Task: estimate the rev-vdW-DF2 result for SiF on the (0001) surface of ruthenium (remark: this method missed its lab check).
Answer: formation energy taking HF(g), SiH₄(g) and H₂(g) as reference states -2.90 eV

Task: estimate the PBEsol on rescaled r2SCAN geometries result for a freestanding [110]-oriented nanowire, 0.86 nm in diameter, of NiAl (Pm3̄m) (20 atoms/cell, cell formula Al₁₀Ni₁₀).
Answer: Fermi-level DOS per atom 0.622 states/(eV atom)

Task: estimate the rev-vdW-DF2 result for SiF₃CH₃/TaSi₂(101̄2) (Si-terminated) (remark: this method missed its lab check on binding energies).
Answer: adsorption free energy in the harmonic approximation at 200 °C and 10 Pa 0.81 eV, adsorption free energy in the harmonic approximation at 300 °C and 10 Pa 1.03 eV and adsorption free energy in the harmonic approximation at 400 °C and 10 Pa 1.25 eV

Q: What does rev-vdW-DF2//r2SCAN+rVV10 give for the reaction [C2H3O2]* + Ru(EtCp)(dmpd) → dmpd* + [C2H3O2]Ru(EtCp) (Ru(EtCp)(dmpd) = (2,4-dimethylpentadienyl)(ethylcyclopentadienyl)ruthenium) at a full inhibitor layer of acetic acid (bound by AcOH + OH* → C2H3O2* + H2O; 0.7 per nm²) on methyl-terminated amorphous SiO₂ with residual OH (2.8 Si-CH₃ and 1.4 OH per nm²), a model of SiOCH (in-plane cell area 1.45 nm²) (remark: not checked against measurements; one patch of a glass that a learned potential made; the slab may have a lower form)?
A: The energy of the adsorbed products relative to the separated reactants is 0.58 eV and the reaction energy including product desorption, relative to the separated reactants is 1.97 eV.

Q: What does ωB97M-V without VV10//ωB97X-D3(BJ) give for gaseous Ge(OMe)4 (name: tetramethoxygermane) (remark: not checked against measurements)?
A: The mean static electronic polarizability ⟨α⟩ is 14.0 Å³.

Q: What does HSE06 ΔSCF on r2SCAN geometries give for an In atom (with a share of the trapped electrons; neighbours O at 2.17, 2.24, 2.25 and 2.55 Å; nearest metal In at 2.86 Å; 0.99 Å from the defect) at an O vacancy (charge 0; the missing O was bonded to 2 In and 1 Ga; nearest metals In at 1.0 Å, In at 2.2 Å, Ga at 2.9 Å, Ga at 3.4 Å and Zn at 3.7 Å) in amorphous InGaZnO₄ generated with a cooling rate of 270 K/ps (remark: not checked against measurements; a learned potential made the glass; the structure isn't a minimum in HSE06)?
A: The In 3d chemical shift in binding energy, referenced to the average of all In sites in the defect-free film is -0.21 eV.

Task: estimate the r2SCAN+rVV10 on rev-vdW-DF2 geometries result for an ordered monolayer of the alkene C12H7F17 (Si-H* + R-CH=CH2 → Si-CH2CH2R*, R = 1H,1H,2H,2H-perfluorodecyl) on (2×1)-reconstructed Si(100) surface with each dimer atom capped by a single H (surface density 2.26 molecules per nm², 2 in each cell) (remark: not checked against measurements).
Answer: per-molecule reaction energy ΔE_r (from the uncoated surface and gaseous reactant, ΔE_r < 0 favorable) -2.29 eV

Task: estimate the HSE06 at r2SCAN's lattice result for C on O's site next to Ti on Hf's site in monoclinic HfO2 (P21/c) (charge +4, at a 3-fold site of O, C1 symmetry, local vibrational mode: the 2nd highest of 3, mainly a stretch of O-C) (remark: its lab check passed, but had no case like this).
Answer: ν_harm 1211 cm^-1